Calculations on a neutral hydrogen interstitial defect in As2 Ga2 In1 Sb1 (Cm) (36-atom cell, from the pure elements) with LDA (remark: doubtful: it includes the strain energy of another functional's geometry) yield an E_form of 1.2 eV.
Calculations on neutral strontium on the barium site in Ag6 Ba2 Sr1 (P-31m) (27-atom cell, from the pure elements) with MACE-MPA-0 (machine-learned potential) yield an E_form of 0.0 eV.
With MS1, we obtain for a neutral gold monovacancy (8-fold site) in Au6 Mg1 (P4/mmm) (28-atom cell, Mg-rich) (remark: doubtful: it includes the strain energy of another functional's geometry) an E_form of 0.7 eV.
With HSE06, we obtain for a neutral sulfur monovacancy (next to 1 Al, 2 Cr and 1 Zn) in Al1 Cr1 S4 Zn1 (Imma) (28-atom cell, from the pure elements) (remark: doubtful: it includes the strain energy of another functional's geometry) an E_form of 3.8 eV.
With MACE-MPA-0 (machine-learned potential), we obtain for neutral vanadium on the molybdenum site (site 2 of 3) in Mo7 V1 (R-3m) (32-atom cell, V-rich) an E_form of -0.4 eV.
With r²SCAN, we obtain for a neutral zinc monovacancy in O1 Sc3 Zn1 (Pm-3m) (40-atom cell, from the pure elements) an E_form of 4.1 eV.
Calculations on the neutral antimony self-interstitial in La2 Mg1 Ni3 Sb4 (P-4m2) (30-atom cell, from the pure elements) with PBEsol yield an E_form of 2.6 eV.
With SevenNet-l3i5 (machine-learned potential), we obtain for a neutral gold monovacancy in Al2 Au1 Ti1 (P4/mmm) (32-atom cell, from the pure elements) an E_form of 1.8 eV.
With PBEsol, we obtain for a neutral Sc vacancy in ScCu2Si2 (I4/mmm) (25-atom cell, from the pure elements) an E_form of 3.9 eV.
With LAK, we obtain for a neutral carbon monovacancy in C1 Si3 (P-3m1) (32-atom cell, Si-rich) (remark: doubtful: it includes the strain energy of another functional's geometry) an E_form of 1.2 eV.
Calculations on a neutral copper monovacancy (next to 1 Au, 1 Cu and 6 Sn) in Au2 Co1 Cu3 Sn6 (P3m1) (36-atom cell, from the pure elements) with SevenNet-0 (machine-learned potential) yield an E_form of 0.2 eV.
With r²SCAN, we obtain for a neutral selenium monovacancy (site 2 of 4) in a sheet of Nb3 Re1 Se8 (36-atom cell, from the pure elements) (remark: doubtful: it includes the strain energy of another functional's geometry) an E_form of 2.7 eV.
Calculations on a neutral rhodium monovacancy in Mg2 Rh2 Sr1 (I4/mmm) (25-atom cell, from the pure elements) with optB88-vdW (remark: doubtful: it includes the strain energy of another functional's geometry) yield an E_form of 0.8 eV.
With LDA, we obtain for the neutral germanium self-interstitial in Bi1 Ge1 Na1 Te3 (P3m1) (24-atom cell, from the pure elements) (remark: doubtful: it includes the strain energy of another functional's geometry) an E_form of 2.0 eV.
With r²SCAN+D3(BJ)-ATM, we obtain for a neutral C-on-Si antisite (site 5 of 7) in TiSi7C8 (Cm) (64-atom cell, from the pure elements) (remark: doubtful: the cell isn't fully relaxed) an E_form of 4.1 eV.
With PBEsol, we obtain for neutral indium on the gold site (next to 6 Au, 1 In, 3 Mg and 4 Sc) in Au4 In1 Mg1 Sc2 (R-3m) (32-atom cell, from the pure elements) an E_form of 0.8 eV.